DFT results

Rb2MgCdF6 (space group Fm-3m) by SevenNet-l3i5 (machine-learned potential) (remark: without LO-TO splitting) -> highest Γ-point phonon frequency 471 cm^-1